Computed values

- ligand loss on Ru(0001) (Ru(acac)3* → Ru(acac)2* + acac*), acac: acetylacetonate: RPBE//rev-vdW-DF2 (remark: DFT didn't follow the whole path) transition-state energy relative to the gas-phase reactant 1.33 eV
- V_O in amorphous In-Ga-Zn-O (In:Ga:Zn = 1:3:2 at. ratio), 168-atom cell, configuration 8: HSE06 + transition-state theory with r²SCAN prefactors (remark: a learned potential made the glass; not checked against measurements) log10 diffusion coefficient (cm²/s) of the defect with charge +2 at T = 100 °C -22.3, log10 diffusion coefficient (cm²/s) of the defect with charge +2 at T = 200 °C -17.8, log10 diffusion coefficient (cm²/s) of the defect with charge +2 at T = 300 °C -14.9, log10 diffusion coefficient (cm²/s) of the defect with charge +2 at T = 400 °C -12.9
- a-InGaZnO$_4$ cooled at a rate of 270 × 10¹² K/s, Ga atom (neighbours O at 1.81, 1.89, 2.01 and 2.15 Å; H at 1.67 Å; nearest metal Zn at 3.11 Å; 1.67 Å from the defect) at an O vacancy holding one H (charge -1; as H on metal; the missing O was bonded to 1 In and 2 Ga; nearest metals Ga at 1.7 Å, Ga at 1.8 Å, In at 2.5 Å, Ga at 3.4 Å and Zn at 3.4 Å): HSE06 ΔSCF on r²SCAN geometries (remark: not checked against measurements; a learned potential made the glass; metals trap two of the electrons, and in HSE06 such forms are almost never as stable as charge +1; includes a lasting rearrangement of the glass; without the cell's charged background, about 0.2 eV higher per unit of positive charge) core-electron binding energy shift ΔCEBE of Ga 2p from the Ga mean in the defect-free film 0.12 eV
- gas-phase reaction GaH2(NMe2) → GaH(NMe2) + H: a collision-limit estimate on ωB97M-V//PBE0-D3(BJ) (remark: not checked against measurements) log10 k$_∞$ (s⁻¹), upper bound, 200 °C -20.9, log10 k$_∞$ (s⁻¹), upper bound, 300 °C -14.3, log10 k$_∞$ (s⁻¹), upper bound, 400 °C -9.6
- amorphous In-Ga-O with In:Ga = 3:1, O atom (bonded to 4 In; 3.85 Å from the defect) at an O vacancy (charge +2; the missing O was bonded to 2 In and 2 Ga; nearest metals In at 2.2 Å, Ga at 2.4 Å, In at 2.5 Å, Ga at 2.6 Å and Ga at 3.4 Å): LAK on r²SCAN geometries (remark: such values missed their lab check; a learned potential made the glass; includes a lasting rearrangement of the glass) ¹⁷O quadrupolar coupling constant C_Q -1.34 MHz
- OH(a) → H(a) + O(a) dissociation step on the Si-terminated Mo$_5$Si$_3$(110) facet: harmonic transition-state theory on RPBE//rev-vdW-DF2 lg(k$_{fwd}$/s⁻¹) at 200 °C 2.9, lg(k$_{fwd}$/s⁻¹) at 300 °C 4.6, lg(k$_{fwd}$/s⁻¹) at 400 °C 5.9, log10 k$_b$ (s⁻¹ per site, unit coverages) at 300 °C -1.1
- clean Co(0001), reaction Ru(EtCp)2 → C14H17Ru* + H* (by C-H scission; Ru(EtCp)2 = bis(ethylcyclopentadienyl)ruthenium) at a full inhibitor layer of butanethiol (bound by BuSH → C4H9S* + ½ H2; 6.1 per nm²), less one molecule per cell,, supercell area 1.47 nm², p$_{gas}$ = 10 Pa: transition-state theory on rev-vdW-DF2//r²SCAN+rVV10 (remark: not checked against measurements; an unconfirmed saddle; assumes that the H is carried off; with estimated vibrations) common logarithm of the net per-site reaction rate in s⁻¹ at 150 °C, competition from other reactions ignored -14.2, common logarithm of the net per-site reaction rate in s⁻¹ at 250 °C, competition from other reactions ignored -11.8, common logarithm of the net per-site reaction rate in s⁻¹ at 350 °C, competition from other reactions ignored -10.1
- substitutional N on the O site in amorphous Ga-Zn-O (Ga:Zn = 1:2), O site, d(O–Zn) = 1.96, 1.97, 1.99, 2.00 Å in the pristine structure: HISS (remark: a learned potential made the glass; not checked against measurements, and a related check on crystals missed; a single hole may be bound too weakly; one site in one model) (+1/0) CTL below the CBM 2.52 eV, (0/-1) CTL below the CBM 1.23 eV, (+1/0) CTL above the VBM 1.30 eV, (0/-1) CTL above the VBM 2.59 eV
- NiSi in Pnma, no. 62, phosphorus trapped by the nickel vacancy, 5 Ni and 3 Si around P, one Si hop giving V_Si + Si_Ni, vacancy E$_f$ included, relative to P in P2(g) and removed Ni in its elemental phase: r²SCAN (remark: not checked against measurements) solution energy E$_{sol}$ excluding zero-point energy 1.94 eV, solution energy E$_{sol}$ including zero-point energy 1.97 eV
- t-phase ZrO$_2$ (space group P42/nmc), epitaxially strained to the (001) plane of the polar phase at -3% biaxial strain, in its own lowest-energy orientation: LDA (remark: not checked against measurements) minimum pseudocubic lattice parameter 4.866 Å, b$_{pc}$ (a$_{pc}$ ≤ b$_{pc}$ ≤ c$_{pc}$) 5.057 Å, longest pseudocubic lattice parameter 5.152 Å
- single adsorbed Mo atom on Mo(110) surface-alloyed with Sb to 25% of the top layer: PBEsol (remark: the same calculation in r2SCAN+rVV10 missed its lab check on metal adatoms; the added element's arrangement is assumed) adsorption energy referenced to the isolated gas-phase atom (negative if bound) -4.886 eV
- reaction Al(N(CH3)2)3* + Ni(tmeda)Cl2* → Al(N(CH3)2)3Cl* + Ni(tmeda)Cl* on Al/Ni-terminated NiAl(110), tmeda: tetramethylethylenediamine: rev-vdW-DF2 (remark: this method puts whole depositions too far uphill) reaction energy relative to isolated adsorbed species, without coadsorbate interactions -0.85 eV
- TaC in Fm$\bar{3}$m, no. 225, carbon-site cobalt, Δμ$_i$ ≤ 0 and vacancy E$_f$ ≥ 0 as the only bounds on the rich limits, no limits from other compounds: RPBE on r²SCAN geometries (remark: not checked against measurements) heat of solution of bulk cobalt at the Ta-rich limit 2.51 eV, heat of solution of bulk cobalt at the C-rich limit 2.92 eV
- ZrO$_2$ in the tetragonal P42/nmc phase with 6.25% cerium substitution on the cation sublattice, in-plane lattice fixed to the polar phase's (111) plane at 0% biaxial strain, most stable orientation of this phase, one Zr$_{30}$Ce$_2$O$_{64}$ special quasirandom structure: PBEsol (remark: not checked against measurements) ⟨ε$_∞$⟩ 5.74
- gas-phase abstraction pathway from BCl$_3$ + SiCl$_3$ to BCl$_2$ + SiCl$_4$: PBE0-D3(BJ)//ωB97X-D3(BJ) H(products) − H(reactants) at 298 K 44.0 kJ mol⁻¹
- the aqueous cleavage of the Sc-O bond of ScF2(H2O)-OSc(OH)2(H2O) (a cluster model of Sc2O3) by HF, 3 further explicit waters, etchant at 1 mol/L, a path on which the metal first binds the new group: ωB97M-V/C-PCM//B3LYP-D4 (remark: this method missed its lab check; rough, as its top isn't a saddle; the metal has fewer neighbors than in many solids, so may react far more easily than its film; the metal may hold too few waters; ωB97M-V's barriers on metals are below measured ones; forms with a further bridge, which can be much lower, were left out) Gibbs free energy barrier at 25 °C (largest rise from the reactants or any preceding minimum) 64.0 kJ mol⁻¹, lg(k/s⁻¹) per bond from Eyring theory at 25 °C and c(etchant) = 1 mol/L 1.6
- gas-phase reaction Zn(iPr-amd)(C2H5) → ZnH(iPr-amd) + C2H4, iPr-amd: N,N'-diisopropylacetamidinate: RPBE//PBE0-D3(BJ) (remark: the same calculation in ωB97M-V missed its lab check on main-group barriers) activation enthalpy of an individual reaction step at 298 K 184.9 kJ mol⁻¹
- MoBr(CO)2⁺ → Br⁺ + Mo(CO)2 in the gas phase: ωB97M-V//ωB97X-D3(BJ) (remark: not checked against measurements; a ground state's spin is unsure) fragmentation energy at 0 K 7.76 eV
- isolated neutral Li–Ti atom pair, ΔE = E$_{pair}$ − ΣE_atom, lowest electronic state identified: scalar-relativistic PBE0 (remark: not checked against measurements) potential energy of interaction with the atoms 0.07 Å apart 8448.9 eV, potential energy of interaction with the atoms 0.1 Å apart 5009.8 eV, potential energy of interaction with the atoms 0.125 Å apart 3537.4 eV, potential energy of interaction with the atoms 0.15 Å apart 2629.8 eV, potential energy of interaction with the atoms 0.2 Å apart 1594.5 eV, potential energy of interaction with the atoms 0.25 Å apart 1029.4 eV
- HfF$_4$ (100) surface, reaction Hf(Me2amd)2* + 2 F* → Hf vacancy + HfF2(Me2amd)2(g) (Me2amd = N,N'-dimethylacetamidinate) at a top Hf atom (originally bonded to 6 F), 1.52 nm² surface cell: r²SCAN+rVV10 (remark: not checked against measurements; a state may be metastable) desorption energy (E$_{des}$) of the etch product 4.56 eV
- gaseous Ta(SH)2, name: bis(sulfanyl)tantalum: ωB97M-V//ωB97X-D3(BJ) (remark: a ground state's spin is unsure) proportion of Ta 5d character in the vertically ionised molecular orbital 50 %, proportion of Ta 6s character in the vertically ionised molecular orbital 43 %, proportion of H 1s character in the vertically ionised molecular orbital 4 %, root-mean-square (RMS) radius of the orbital from which the electron is removed in vertical ionization 1.7 Å
- SiH$_3$Cl(ads) on W(110): r²SCAN+rVV10//rev-vdW-DF2 (remark: the same calculation in rev-vdW-DF2 missed its lab check on binding energies; some starts fell apart, so it may be short-lived) Gibbs adsorption energy within the harmonic approximation at 200 °C and 10 Pa -2.03 eV, Gibbs adsorption energy within the harmonic approximation at 300 °C and 10 Pa -1.77 eV, Gibbs adsorption energy within the harmonic approximation at 400 °C and 10 Pa -1.52 eV
- aqueous equilibrium [Cu(C3H2O4)(H2O)2]⁻ + C3H2O4²⁻ ⇌ [Cu(C3H2O4)2(H2O)]³⁻ + H2O, ligand, in any protonation state: malonate: ωB97M-V/SMD//B3LYP-D4 with 12 explicit outer waters (remark: this method missed its lab check; the method's mean absolute error on like measurements is 1.8 log units) common logarithm of the equilibrium binding constant at 25 °C -3.5, standard-state reaction Gibbs free energy (25 °C) 20.0 kJ mol⁻¹
- dissociative electron attachment to gas-phase WI$_2$ yielding WI⁻ + I: B2GP-PLYP-D3(BJ)//ωB97X-D3(BJ) (remark: not checked against measurements; includes a large, rough spin-orbit shift; a ground state's spin is unsure) E$_{th}$ (thermochemical, 0 K) 1.71 eV